Calculated properties

| Formula | Symmetry | System | Method | Result |
|---|---|---|---|---|
| WReO6 | P4/mmm, #123 | -0.75% biaxial strain in the (001) plane | DFT-PBE | DOS near EF (about ±0.2 eV) 0.167 states/eV per atom; elastic strain energy 3.332 meV per atom; average of the two in-plane principal stresses (tension taken as positive) -5.114 GPa |
| SnSeS | P1 | +1% biaxial strain in the (001) plane, other dimensions held | r2SCAN+D3(BJ) | conduction-band effective mass 0.34 mₑ |